Calculated properties

When Sc2HfPt9 in P4/mmm is calculated with PBEsol, the D(E) averaged from about 0.4 eV below to about 0.4 eV above E_F is 0.507 states/eV per atom.

We ran WC on Sc₂TeSe in P-6m2, #187 (remark: doubtful: it includes the strain energy of another functional's geometry) and found that its formation energy from the elements is -1.46 eV per atom.

We ran r2SCAN+rVV10 on manganese(II) selenide in I-4m2, #119 and found that its maximum site-projected spin moment is 4.359 Bohr magnetons.

When Cd₅S₃SeTe(100) surface in Imm2, #44 (6.4 Å thick) is calculated with HSE06, the CBM depth below vacuum is 3.81 eV.